First-principles data

Q: What does r²SCAN with HSE06 band edges give for zirconium-site nickel in monoclinic zirconium oxide (P21/c, #14) (at the chemical-potential limit giving the lowest formation energy, Δμ(Ni) = -1.31 eV, Δμ(Zr) = -9.04 eV (elemental references)) (remark: an unsure finite-size correction; not checked against measurements)?
A: The E_f(q = -4, E_F = E_VBM) is 16.54 eV.

Task: estimate the r²SCAN with HSE06 band edges result for P on N's site in InAl7N8 (Cm) (an ordered alloy, on the 2a site with 4 Al neighbours at a mean 1.94 Å, with chemical potentials relative to the elements of -1.29 eV for P and -0.2 eV for N) (remark: an unsure finite-size correction; not checked against measurements).
Answer: E_f(q = +6, E_F = E_VBM) 2.18 eV and E_f(q = +3, E_F = E_VBM) 2.62 eV